Q: What does DFT (r2SCAN) give for trigonal Hf3C2N in P-3m1, No. 164?
A: The mean atomic volume is 12.2 Å3/atom.

Task: estimate the DFT (PBEsol) result for wolframite-type TaGaO4 (uniaxial strain ∥ [100]: +1%).
Answer: total (electronic + ionic) dielectric constant 22.6

Q: What does TM give for CdGaAlSSe3 in P1 (remark: doubtful: the cell isn't fully relaxed)?
A: The mean atomic volume is 24.5 Å3/atom.

Task: estimate the PBEsol+SOC result for LaAlBr6 in Fm-3m (remark: without LO-TO splitting).
Answer: highest phonon wavenumber at q = 0 (without LO–TO splitting) 266 cm-1

Task: estimate the DFT (PBEsol) result for rhombohedral CsBr3 in R-3m, No. 166.
Answer: mean atomic volume 36.2 Å3/atom

Q: What does BEEF-vdW give for MgTiPd2 in Fm-3m (on the lattice of MgHfPd2)?
A: The theoretical energy gap is 0.00 eV.

Q: What does DFT (r2SCAN) give for monoclinic Na4CsH5 in C2/m, No. 12?
A: The average distance between Na and its 6 nearest neighbours is 2.491 angstrom.

Q: What does DFT (PBEsol) give for monoclinic Cd2SnRb2Te4 in C2/m, No. 12?
A: The mean atomic volume is 35.2 Å3/atom.

Q: What does HISS+SOC give for monoclinic PbMgSr2Te4 in P2/m, No. 10?
A: The theoretical lowest direct bandgap is 2.311 eV.

Q: What does DFT (r2SCAN) give for monoclinic BiInO4 in P2/c, No. 13 ((001) plane strained biaxially by +3%, remaining dimensions unchanged)?
A: The average nearest-neighbor distance ⟨dNN⟩ is 2.116 angstrom, the smallest first-neighbour distance of bismuth is 2.085 angstrom and the distance from bismuth to the furthest atom in its first coordination sphere is 2.220 angstrom.

Q: What does DFT (PBEsol) give for CaCdSe2 in R-3m?
A: The total (electronic + ionic) dielectric constant is 19.4.

Q: What does hybrid DFT (HSE06) give for triclinic ZnMg3Cd2O6 in P1, No. 1?
A: The ΘD (elastic) is 404.5 K.